First-principles data

Compound & Symmetry & System & Method & Remark & Result & experiment \\
\hline
(1 1 0)-oriented Cd2OSe surface & Cmc2_1 & 3.6-Å-thick slab & DFT-r2SCAN & - & calculated energy gap 2.20 eV & - \\
VSe5 & - & Mo replacing vanadium in a sheet, on 1 of 6 sublattice sites & r²SCAN+D3(BJ) & - & spin polarization P close to the Fermi level 24.72 %; total magnetic moment per cell 5.883 μB; largest atomic spin magnetic moment 1.314 μB & - \\
(0001)-oriented Pd3Te2 surface & R32 & 5.3-Å-thick slab & PBEsol+DMFT & - & long-time d-shell moment in the paramagnet (maximum over sites) 0.038 μB; maximum short-time (τ = 0) d-shell moment 0.709 μB; ratio of the quasiparticle effective mass to the band mass 1.056 & - \\
dugganite-type V2Zn3Pb3TeO14 & - & Al replacing Pb, on 1 of 6 sublattice sites & HISS & - & calculated largest energy gap near the Fermi level 3.202 eV; calculated highest occupied to lowest unoccupied eigenvalue gap 1.397 eV; total magnetic moment per cell 1 μB; largest atomic spin magnetic moment 0.174 μB & undoped V2Zn3Pb3TeO14 (trigonal, P321): band gap 3.68 eV \\
Ga2In2BAs5 & Cm & - & DD-PBE0 & - & calculated largest energy gap near the Fermi level 0.514 eV; calculated highest occupied to lowest unoccupied eigenvalue gap 0.514 eV & - \\
(1 0 0)-oriented Ir2Nb2Mg surface & P4/mbm & 15.3-Å-thick slab & DFT-r2SCAN & - & surface energy σ 2.63 J m⁻² & - \\
B4P3Sb & Amm2 & neutral F interstitial, 64-atom cell, from the pure elements & SevenNet-l3i5+D3(BJ) (machine-learned potential) & - & E_form 0.36 eV & - \\
Fe13Ge3 & Pm-3m & - & DFT-PBEsol & - & average DOS within approximately ±0.4 eV of the Fermi level 0.974 states/eV per atom; spin polarization P close to the Fermi level -1.07 %; largest atomic spin magnetic moment 2.478 μB & - \\
paraelectric barium aluminate & - & S replacing O (5-fold site), on 1 of 24 sublattice sites & DFT-PBEsol & - & ΔE_sub 3.37 eV & - \\
In3GaAs4 & P3m1 & (11-20) surface, 8.4 Å film & DFT-r2SCAN & - & E_vac − E_VBM 5.36 eV & - \\
TiCo2Ni3Al4 & P4mm & Pb substituting for Al (site 3 of 4), 1 in 16 & TM & doubtful: it includes the strain energy of another functional's geometry & ΔE_sub 2.87 eV & - \\
Sn2Ir2Ba & Cmme & Ga replacing Sn (4-fold site), on 1 of 12 sublattice sites & DFT-r2SCAN & - & ΔE_sub 0.00 eV & - \\
Ir2RhSn4 & P1 & - & DFT-r2SCAN & - & average DOS within approximately ±0.4 eV of the Fermi level 0.501 states/eV per atom; mixing energy relative to Rh3Sn4 and Ir3Sn4 in the C2/m structure -3.097 meV per atom & - \\
InScY6N8 & P2/m & - & DFT-r2SCAN & - & unit-cell edge length a 5.928 Å; lattice parameter b 3.416 Å; lattice constant c 11.24 Å & - \\
(1 0 0)-oriented ZnNi2Co surface & I4/mmm & 3.5-Å-thick slab & PBEsol+SOC & - & average DOS within approximately ±0.2 eV of the Fermi level 1.459 states/eV per atom; largest atomic spin magnetic moment 1.765 μB; magnitude of the largest atomic orbital magnetic moment 0.087 μB & - \\
(0 1 0)-oriented AlGaAsSb surface & Pmc2_1 & 14.4-Å-thick slab & DFT-HSE06 & - & calculated lowest direct bandgap 0.929 eV & - \\
La4AsTe3 & I4/mmm & - & TASK & - & average DOS within approximately ±0.4 eV of the Fermi level 0.520 states/eV per atom & - \\
(1 0 1)-oriented Ir3Ge surface & I4/mcm & 8.8-Å-thick slab & DFT-r2SCAN & - & WF 5.00 eV & - \\
Zn2Be2Te3S & Cm & - & DD-RSH-CAM & - & calculated energy gap 2.15 eV & - \\
Hf4SSe6Te & P3m1 & neutral vacant Hf site (site 2 of 4), 36-atom simulation cell & r²SCAN+D3(BJ) & - & average DOS within approximately ±0.4 eV of the Fermi level 0.239 states/eV per atom & - \\
In2B2PAs3 & Cm & (010) surface, 3.7 Å film & DFT-PBEsol & - & E_vac − E_VBM 5.28 eV & - \\
beryllium selenide & P4/nmm & - & r²SCAN+D3(BJ) & - & unit-cell edge length a 3.621 Å; lattice constant c 5.621 Å & - \\
Ag3Pt13 & P-6m2 & Au replacing Pt (next to 2 Ag and 10 Pt), on 1 of 26 sublattice sites & DFT-HSE06 & doubtful: it includes the strain energy of another functional's geometry & ΔE_sub 0.22 eV & - \\
dicalcium nitride & R-3m & P replacing N, on 1 of 16 sublattice sites & DFT-r2SCAN & - & ΔE_sub 0.45 eV & - \\
InZn4Pt3La2 & P-4m2 & neutral In on the La site, 30-atom simulation cell, with respect to the elemental phases & DFT-PBEsol & - & E_form 2.21 eV & - \\
ScHf3Ge4Sb4 & I4mm & - & PET-OMAD-S (machine-learned potential) & - & K_0 97 GPa & - \\
MnB2GeO6 & R-3 & Cd replacing B, on 1 of 8 sublattice sites & DFT-r2SCAN & - & ΔE_sub 6.59 eV & - \\
(0 1 0)-oriented ZnCdS2 surface & Pmc2_1 & 20.6-Å-thick slab & DFT-HSE06 & - & calculated lowest direct bandgap 2.697 eV & - \\
Zn3Ni8Zr & P3m1 & neutral vacant Ni site (site 1 of 4), 36-atom simulation cell, with respect to the elemental phases & DFT-HSE06 & doubtful: it includes the strain energy of another functional's geometry & E_form 1.07 eV & - \\
(1 0 0)-oriented InPt2Ti2 surface & P4/mbm & 3.7-Å-thick slab & DFT-PBEsol & - & average DOS within approximately ±0.2 eV of the Fermi level 1.737 states/eV per atom & - \\
ScSrP & - & thin film exposing the (100) face, approximately 10 Å thick, indexed in the ordered unit cell, with Sn on the outermost Sc sites & DFT-r2SCAN & - & average DOS within approximately ±0.2 eV of the Fermi level 0.791 states/eV per atom & - \\
NiCoLaP2 & - & thin film exposing the (100) face, thickness of about 8 Å, with substitution of the outermost La by Sc & DFT-r2SCAN & - & WF 4.60 eV & - \\